First-principles data

| Compound | Symmetry | Method | Result |
|---|---|---|---|
| Pd8Ge2Te | #12 | r2SCAN | 44 component of the elastic stiffness tensor in Voigt notation 56.6 GPa; 55 component of the elastic stiffness tensor in Voigt notation 26.4 GPa; 66 component of the elastic stiffness tensor in Voigt notation 58.7 GPa; 15 component of the elastic stiffness tensor in Voigt notation -15.5 GPa; 25 component of the elastic stiffness tensor in Voigt notation 2.0 GPa; 35 component of the elastic stiffness tensor in Voigt notation -0.8 GPa |
| CuS2O7 | P-1 | r2SCAN | 24 component of the elastic stiffness tensor in Voigt notation -8.3 GPa; 25 component of the elastic stiffness tensor in Voigt notation -1.0 GPa; 26 component of the elastic stiffness tensor in Voigt notation 8.4 GPa; 34 component of the elastic stiffness tensor in Voigt notation -7.2 GPa; 35 component of the elastic stiffness tensor in Voigt notation -24.7 GPa; 36 component of the elastic stiffness tensor in Voigt notation 6.7 GPa |